First-principles data

[r2SCAN+rVV10] rhodium vanadium telluride (Rh2VTe2) (Pnma, No. 62): largest atom-resolved magnetic moment = 1.38 μ_B, net magnetization = 0.00 T, modulus of the electron spin polarization P(E_F) = 0.00 %, lowest energy among non-FM spin configurations, referenced to FM = -23 meV per magnetic atom
[DFT (r2SCAN)] intermetallic Zr2Co2Pb (Cmmm, No. 65): largest atom-resolved magnetic moment = 1.25 μ_B, net magnetization = 0.00 T, modulus of the electron spin polarization P(E_F) = 0.00 %, lowest energy among non-FM spin configurations, referenced to FM = -13 meV per magnetic atom
[DFT (r2SCAN)] manganese ruthenium arsenide (MnRuAs2) (Pmn21, No. 31): largest atom-resolved magnetic moment = 3.38 μ_B, net magnetization = 0.59 T, modulus of the electron spin polarization P(E_F) = 68 %, lowest energy among non-FM spin configurations, referenced to FM = 98 meV per magnetic atom
[r2SCANh] yttrium zirconium niobium oxide (Y7ZrNb8O32) (P1, No. 1) (remark: the magnetic order is undecided): largest atom-resolved magnetic moment = 0.41 μ_B, net magnetization = 0.02 T
[r2SCAN+U] Ni16Si15CO48 (P1, No. 1): largest atom-resolved magnetic moment = 1.72 μ_B, net magnetization = 0.00 T, lowest energy among non-FM spin configurations, referenced to FM = -1 meV per magnetic atom
[r2SCANh] Zn11GeMo12O48 (C2): largest atom-resolved magnetic moment = 0.41 μ_B, net magnetization = 0.00 T, lowest energy among non-FM spin configurations, referenced to FM = -3 meV per magnetic atom
[DFT (r2SCAN)] copper nickel palladium oxide (CuNiPdO4) (Imma, No. 74): largest atom-resolved magnetic moment = 1.18 μ_B, net magnetization = 0.16 T, modulus of the electron spin polarization P(E_F) = 100 %, lowest energy among non-FM spin configurations, referenced to FM = 13 meV per magnetic atom
[r2SCAN+rVV10] FeSn16B7F56 (Cm, No. 8) (remark: the magnetic order is undecided): largest atom-resolved magnetic moment = 3.77 μ_B, net magnetization = 0.05 T, lowest energy among non-FM spin configurations, referenced to FM = 0.0 meV per magnetic atom
[r2SCAN+rVV10] copper chromium thiophosphate (C2/c, No. 15) (remark: the magnetic order is undecided): largest atom-resolved magnetic moment = 2.80 μ_B, net magnetization = 0.00 T, lowest energy among non-FM spin configurations, referenced to FM = -1 meV per magnetic atom
[DFT (r2SCAN)] Cu2FeSnSe4 (I-42m): largest atom-resolved magnetic moment = 3.29 μ_B, net magnetization = 0.00 T, lowest energy among non-FM spin configurations, referenced to FM = -21 meV per magnetic atom
[DFT (r2SCAN)] bismuth scandium niobium oxide (Bi15Sc16NbO48) (P1, No. 1) (remark: the magnetic order is undecided): largest atom-resolved magnetic moment = 0.91 μ_B, net magnetization = 0.02 T, lowest energy among non-FM spin configurations, referenced to FM = 0.0 meV per magnetic atom
[DFT (r2SCAN)] intermetallic MnCoAl5 (Cmcm, No. 63): largest atom-resolved magnetic moment = 2.47 μ_B, net magnetization = 0.00 T, modulus of the electron spin polarization P(E_F) = 0.00 %, lowest energy among non-FM spin configurations, referenced to FM = -14 meV per magnetic atom
[DFT (r2SCAN)] Gd2OS2 (Pnma): largest atom-resolved magnetic moment = 6.86 μ_B, net magnetization = 0.00 T, lowest energy among non-FM spin configurations, referenced to FM = -5 meV per magnetic atom
[DFT (r2SCAN)] Mn2Co4GaGe (R-3m): largest atom-resolved magnetic moment = 3.05 μ_B, net magnetization = 1.18 T, modulus of the electron spin polarization P(E_F) = 56 %, lowest energy among non-FM spin configurations, referenced to FM = 89 meV per magnetic atom
[DFT (r2SCAN)] cerium cobalt silicide (Ce3Co2Si4) (C2/m, No. 12): largest atom-resolved magnetic moment = 0.83 μ_B, net magnetization = 0.03 T, modulus of the electron spin polarization P(E_F) = 7 %
[DFT (r2SCAN)] barium chromium oxide (Ba3CrO5) (I4/mcm, No. 140): largest atom-resolved magnetic moment = 1.46 μ_B, net magnetization = 0.00 T, lowest energy among non-FM spin configurations, referenced to FM = -2 meV per magnetic atom
[r2SCAN+U] PbCo15C16O48 (R-3, No. 148): largest atom-resolved magnetic moment = 2.66 μ_B, net magnetization = 0.05 T, lowest energy among non-FM spin configurations, referenced to FM = -6 meV per magnetic atom
[r2SCAN0] TcY8Si7O28 (Cm, No. 8) (remark: the magnetic order is undecided): largest atom-resolved magnetic moment = 0.52 μ_B, net magnetization = 0.02 T
[DFT (r2SCAN)] HfTi2Sn (Cmcm): largest atom-resolved magnetic moment = 0.74 μ_B, net magnetization = 0.00 T, modulus of the electron spin polarization P(E_F) = 0.00 %, lowest energy among non-FM spin configurations, referenced to FM = -25 meV per magnetic atom
[DFT (r2SCAN)] zirconium chromium antimonide (Zr5CrSb2) (I4/mcm, No. 140): largest atom-resolved magnetic moment = 2.83 μ_B, net magnetization = 0.00 T, modulus of the electron spin polarization P(E_F) = 0.00 %, lowest energy among non-FM spin configurations, referenced to FM = -78 meV per magnetic atom
[DFT (r2SCAN)] Mn8Ge (Fmmm) (remark: the magnetic order is undecided): largest atom-resolved magnetic moment = 3.80 μ_B, net magnetization = 0.00 T, modulus of the electron spin polarization P(E_F) = 0.00 %
[DFT (r2SCAN)] K3Ca2RuO6 (C2/m): largest atom-resolved magnetic moment = 1.67 μ_B, net magnetization = 0.00 T, lowest energy among non-FM spin configurations, referenced to FM = -7 meV per magnetic atom
[DFT (r2SCAN)] iron aluminum germanide (Fe5Al3Ge2) (Cmcm, No. 63): largest atom-resolved magnetic moment = 2.52 μ_B, net magnetization = 0.00 T, modulus of the electron spin polarization P(E_F) = 0.00 %, lowest energy among non-FM spin configurations, referenced to FM = -17 meV per magnetic atom
[DFT (r2SCAN)] barium cobalt oxide (Ba4Co3O10) (Cmce, No. 64) (remark: the magnetic order is undecided): largest atom-resolved magnetic moment = 2.86 μ_B, net magnetization = 0.00 T
[hybrid DFT (HSE06)] gadolinium zirconium oxide (Gd2ZrO5) (P21/c, No. 14) (remark: the magnetic order is undecided): largest atom-resolved magnetic moment = 6.85 μ_B, net magnetization = 0.00 T, lowest energy among non-FM spin configurations, referenced to FM = -1 meV per magnetic atom
[DFT (r2SCAN)] MnRhAl2 (I4/mmm): largest atom-resolved magnetic moment = 3.37 μ_B, net magnetization = 0.00 T, modulus of the electron spin polarization P(E_F) = 0.00 %, lowest energy among non-FM spin configurations, referenced to FM = -121 meV per magnetic atom
[DFT (r2SCAN)] nickel palladium fluoride (NiPd2F9) (P321, No. 150): largest atom-resolved magnetic moment = 1.74 μ_B, net magnetization = 0.08 T, modulus of the electron spin polarization P(E_F) = 100 %, lowest energy among non-FM spin configurations, referenced to FM = 24 meV per magnetic atom
[r2SCAN+rVV10] magnesium gallium chromium sulfide (Mg2GaCr3S8) (R-3m, No. 166): largest atom-resolved magnetic moment = 2.77 μ_B, net magnetization = 0.00 T, lowest energy among non-FM spin configurations, referenced to FM = -10 meV per magnetic atom
[r2SCAN+U] NaV2O4 (Pmmn) (remark: the magnetic order is undecided): largest atom-resolved magnetic moment = 1.37 μ_B, net magnetization = 0.42 T, lowest energy among non-FM spin configurations, referenced to FM = 0.0 meV per magnetic atom
[DFT (r2SCAN)] strontium aluminum oxide (Sr3AlO) (P4/mmm, No. 123): largest atom-resolved magnetic moment = 0.31 μ_B, net magnetization = 0.00 T, modulus of the electron spin polarization P(E_F) = 0.00 %, lowest energy among non-FM spin configurations, referenced to FM = -5 meV per magnetic atom
[r2SCAN0] strontium palladium tin fluoride (Sr7PdSn8F48) (Fm-3m, No. 225) (remark: the magnetic order is undecided): largest atom-resolved magnetic moment = 1.59 μ_B, net magnetization = 0.02 T
[DFT (r2SCAN)] holmium rhodium oxide (Ho5Rh2O12) (C2/m, No. 12) (remark: 4f moments left out; the magnetic order is undecided): largest atom-resolved magnetic moment = 0.70 μ_B, net magnetization = 0.14 T, lowest energy among non-FM spin configurations, referenced to FM = 1 meV per magnetic atom